clean Pt(111), ordered monolayer of the phosphonic acid C2H7O3P (R-PO(OH)2 → RPO3H* + ½ H2, R = ethyl), areal density 5 nm⁻², 1-molecule supercell
functional: optB88-vdW on rev-vdW-DF2 geometries
remark: not checked against measurements; noisy by about 0.05 eV
bare-substrate work function: 6.01 eV

clean Ni(111), ordered monolayer of the thiol C12H23F3S (R-SH → RS* + ½ H2, R = 12,12,12-trifluorododecyl), areal density 3.21 nm⁻², 1-molecule supercell
functional: optB88-vdW on rev-vdW-DF2 geometries
remark: not checked against measurements; noisy by about 0.05 eV
bare-substrate work function: 5.38 eV

clean Ir(111), ordered monolayer of the phosphonic acid C10H6F17O3P (R-PO(OH)2 → RPO3H* + ½ H2, R = 1H,1H,2H,2H-perfluorodecyl), areal density 2.24 nm⁻², 1-molecule supercell
functional: optB88-vdW on rev-vdW-DF2 geometries
remark: not checked against measurements; noisy by about 0.05 eV
bare-substrate work function: 5.77 eV

uncoated beta-Mo2N(001), ordered monolayer of the carboxylic acid C5H10O2 (R-COOH → RCOO* + ½ H2, R = butyl), areal density 3.69 nm⁻², 2-molecule supercell
functional: BEEF-vdW on rev-vdW-DF2 geometries
remark: not checked against measurements; r2SCAN+rVV10's magnetism here may be an artefact
bare-substrate work function: 4.06 eV

clean Cu(110), ordered monolayer of the phosphonic acid C4H11O3P (R-PO(OH)2 → RPO3H* + ½ H2, R = butyl), areal density 4.46 nm⁻², 2-molecule supercell
functional: rev-vdW-DF2
remark: not checked against measurements
bare-substrate work function: 4.72 eV

clean Ta(110), ordered monolayer of the amine C6H7N (R-NH2 → RNH2*, R = phenyl), areal density 5.21 nm⁻², 2-molecule supercell
functional: rev-vdW-DF2
remark: not checked against measurements
bare-substrate work function: 5.01 eV

clean Al(111), ordered monolayer of the thiol C12H23F3S (R-SH → RS* + ½ H2, R = 12,12,12-trifluorododecyl), areal density 3.63 nm⁻², 1-molecule supercell
functional: r2SCAN+rVV10 on rev-vdW-DF2 geometries
remark: not checked against measurements
bare-substrate work function: 4.17 eV

clean RuAl(110), ordered monolayer of the carboxylic acid C19H38O2 (R-COOH → RCOO* + ½ H2, R = octadecyl), areal density 3.99 nm⁻², 1-molecule supercell
functional: optB88-vdW on rev-vdW-DF2 geometries
remark: not checked against measurements; r2SCAN+rVV10's magnetism here may be an artefact; noisy by about 0.05 eV
bare-substrate work function: 4.91 eV

bare RuO2(110), ordered monolayer of the phosphonic acid C6H7O3P (R-PO(OH)2 → RPO3H* + H*, R = phenyl, H* on a surface anion), 2.55 molecules per nm², 1 per cell
functional: r2SCAN+rVV10 on rev-vdW-DF2 geometries
remark: not checked against measurements; r2SCAN+rVV10's magnetism here may be an artefact
bare-substrate work function: 5.61 eV

clean TiN(100), ordered monolayer of the sulfonic acid C8H18O3S (R-SO3H → RSO3* + ½ H2, R = octyl), areal density 3.2 nm⁻², 2-molecule supercell
functional: optB88-vdW on rev-vdW-DF2 geometries
remark: not checked against measurements; noisy by about 0.05 eV
bare-substrate work function: 3.19 eV